PS2 (P42nm, No. 102) / HSEsol / theoretical minimum vertical band gap 1.037 eV
ordered Cs3OCl0.5Br0.5 (Cmmm, No. 65) / DD-PBE0 / theoretical minimum vertical band gap 2.856 eV
Sc2H2ClBr3 (P3m1, No. 156) / r2SCAN / theoretical minimum vertical band gap 3.104 eV
CuGaTi2S6 (R3, No. 146) / vdW-DF-cx / theoretical minimum vertical band gap 0.422 eV
BeCuGaSe3 (Cc, No. 9), +1% biaxial strain parallel to (001), zero out-of-plane strain / HSE06 / theoretical minimum vertical band gap 2.042 eV / strain energy Es 2.045 meV atom⁻¹ / avg. in-plane stress (+ = tension) 1.658 GPa
Ti4O4TeS3 (I4mm, No. 107), constrained to the Zr4O4TeS3 lattice / r²SCAN+D3(BJ) / theoretical minimum vertical band gap 0.362 eV
C4H16Cl6N2Pt (Immm, No. 71), ε = -2.4% along [100], all other strain components zero / B3LYP / theoretical minimum vertical band gap 3.882 eV
ordered NaLiMg0.5Zn0.5Te2 (Cm, No. 8), ε = +3.6% along [010], all other strain components zero / PBE0 / theoretical minimum vertical band gap 2.510 eV
ordered HgTe0.5S0.5 (P1, No. 1) / HSE06 / theoretical minimum vertical band gap 1.340 eV
Cu2In4AsPSe4 (C222, No. 21) / HSE06 / theoretical minimum vertical band gap 0.643 eV
InAl3N2P2 (P3m1), on the lattice of GaAl3N2P2 / HSE12s / theoretical minimum vertical band gap 0.493 eV
C5H8Te3 (C2/c, No. 15) / TASK / theoretical minimum vertical band gap 1.420 eV